Computed values

amorphous InGaZnO4, O atom (bonded to 1 In and 2 Ga; 2.40 Å from the defect) at interstitial H (charge -1; as a hydroxyl; nearest metals Ga at 2.5 Å, Ga at 2.5 Å, Ga at 2.8 Å, Ga at 2.9 Å and In at 3.0 Å) by HSE06 on r²SCAN geometries (remark: such values missed their lab check; a learned potential made the glass; metals trap two of the electrons, and in HSE06 such forms are almost never as stable as charge +1; includes a lasting rearrangement of the glass) -> ¹⁷O quadrupolar coupling constant C_Q 6.22 MHz